Simulation summary

At the rev-vdW-DF2 level, the surface reaction CH$_{2}$CHCC* → CHCHCC* + H* on the Si-terminated PtSi(011) surface (axes b < a < c) shows a breaking C-H bond distance at the TS of 1.56 angstrom, a TS imaginary mode frequency with a frozen slab (absolute value) of 1027 cm⁻¹, a net charge on the adsorbate at the saddle point (Bader partitioning) of -1.45 e and a zero-point energy correction to the forward activation energy of -0.18 eV.
According to binary-encounter-Bethe (BEB) theory on Hartree-Fock orbitals with an ωB97M-V threshold, gaseous AsH3 (name: arsine) (remark: not checked against measurements) has a peak value of the total electron ionisation cross-section Q$_{ion}$ of 5.26 Å² and an electron energy at the ionization cross section maximum of 58 eV.
At the PBEsol level, titanium replacing copper at the 60-degree (1/2)⟨110⟩ dislocation in Cu (space group Fm-3m) (Burgers vector 1/2⟨110⟩, line along ⟨110⟩, glide plane (111), one defect per 7.6 Å of line) shows a nearest-neighbor distance of Ti in the bulk of 2.54 angstrom and a Lowdin charge of Ti, bulk of -0.13 e.
At the HSE06 on r2SCAN+rVV10 geometries level, polar o-HfO$_{2}$ with 3.12% of the cations replaced by Ca and 1.56% of the O sites left vacant as compensation ((111) film at 0% biaxial strain, one quasi-random Hf31CaO63 cell, uniform polarization reversal through the tetragonal structure) shows a calculated band-gap energy (at the transition state) of 5.8 eV.
At the harmonic transition-state theory on RPBE//rev-vdW-DF2 level, the reaction Rh(hfac)(CO)2* + O* → Rh(CF3C(O)CC(CF3)O)(CO)2* + OH* on Rh(111) (hfac: hexafluoroacetylacetonate) shows a base-10 logarithm of the per-site forward rate constant in s⁻¹ at 200 °C and unit coverages of -3.7, a base-10 logarithm of the per-site forward rate constant in s⁻¹ at 300 °C and unit coverages of -0.6, a base-10 logarithm of the per-site forward rate constant in s⁻¹ at 400 °C and unit coverages of 1.5 and a log10(k$_{rev}$/s⁻¹) at 300 °C, per site at unit coverages of 3.1.
According to ωB97M-V/SMD//B3LYP-D4 with 12 explicit outer waters plus a DLPNO-CCSD(T) correction found without them, the ligand-exchange equilibrium [Hf(OH)$_{4}$(H$_{2}$O)$_{2}$] + C$_{2}$H$_{2}$O$_{4}$ ⇌ [Hf(C$_{2}$O$_{4}$)(OH)$_{2}$(H$_{2}$O)$_{3}$] + H$_{2}$O in water (ligand, in any protonation state: oxalate) (remark: not checked against measurements, and ωB97M-V/SMD's mean absolute error on binding constants is 1.8 log units) has a log K value for the reaction at 25 °C of 15.6.
At the r2SCAN+rVV10 level, the perovskite compound NaTaO$_{3}$ ((001) film at -1% biaxial strain, space group Pnma) (remark: not checked against measurements) shows a strain energy relative to the unstrained cell of 14.1 meV per formula unit and a mean biaxial stress (negative if compressive) of -3.3 GPa.
At the PBEsol level, the band of the antisymmetric N-H stretch of weakly hydrogen-bonded NH2 bonded to Al and Hf (one mode per cell) at the reacting site after the step N-H* + Hf(NMe2)4 → N-Hf(NMe2)3* + HNMe2 on NH$_{2}$/H-terminated AlN(10-10) (one NH$_{2}$ on each surface Al, one H on each surface N) (0.9 nm² cell) (remark: the product may have lower forms) shows a mean bond length ⟨r⟩ of the stretching bonds of 1.034 angstrom.